At the r²SCAN level, Ba4La16Ni20Sn37Sb3 (Cm, monoclinic) shows a net magnetic moment μ of 0.00 Bohr magnetons per atom.

At the HSE level, Ba9Sc2Hf6O23F2 (I4/mmm, tetragonal) shows a calculated smallest direct gap of 5.36 eV.

At the r²SCAN level, the (10-11) surface plane of Ge4TeSe3 (P3m1, trigonal) shows a surface energy per unit area of 0.25 J/m^2.

At the HSE level, MgCd2Se3 (Cmc2_1, orthorhombic) (carriers: holes) shows a minimum effective mass of holes over all directions at the HSE06 level of 1.04 mₑ, a HSE06 hole effective mass along the heaviest direction of 1.14 mₑ, an assured hole density-of-states effective mass (HSE06) of 1.19 mₑ, a valence-band Nv*K* at the HSE06 level of 1.1, an assured HSE06 complexity factor for holes of 1.1 and a HSE06 minimum direct VB1–VB2 splitting near the VBM of 0.02 eV.

At the r²SCAN+U level, TlCrO4Cl (P4/n, tetragonal) shows a net magnetic moment μ of 0.00 Bohr magnetons per atom.

According to HSEsol, Ag15InAl16Se24S8 (P1, triclinic) has a ρ of 4.81 g/cm^3 and a decomposition energy ΔEd (compound minus competing phases) of 30 meV atom⁻¹.

According to r²SCAN+U, Co2Ga4O9 (P-3c1) has a ΔEf of -1.81 eV per atom.

At the HSE level, Sn2GeO6 (P2_1/c, monoclinic) shows a calculated VBM–CBM gap of 2.90 eV.

At the r²SCAN level, the (112) surface plane of Ir4Sn5 (P-4c2, tetragonal) shows an E_vac − EF of 4.58 eV.

According to r²SCAN, the (10-3) surface of MgAl3SnN5 (P21) has a surface energy per unit area of 1.99 J/m^2.

At the r²SCAN+rVV10 level, PdRuSbTe3 (P2_1, monoclinic) shows a ρ of 8.62 g/cm^3, a decomposition energy ΔEd (compound minus competing phases) of 38 meV atom⁻¹, a cohesive energy Ec of 3.94 eV per atom and a total DOS at the Fermi energy of 0.53 per eV per atom.

According to r²SCAN, Ba5Ge4S3 (P2_1/m, monoclinic) has a ΔEf of -1.47 eV per atom.

According to r²SCAN+rVV10, cadmium tin arsenide (P-4m2, tetragonal) has a ΔEf of -0.16 eV per atom. In experiments on CdSnAs2 (I-42d), the formation enthalpy is -60.7 kJ/mol.

At the HSE06+D3 level, Cs4Na3CaBiTe3 (C2/m) shows a ΔEf of -1.11 eV per atom.

According to r²SCAN, MoNi20Zn2B6 (Fm-3m, cubic) has a bulk modulus of 239 GPa.

At the r²SCAN+U level, LiCrSiO4 (Imma) shows a largest atomic magnetic moment of 2.42 μB, a Js of 0.00 T and a FM stabilisation energy against the most favourable competing order of -15.8 meV per magnetic atom.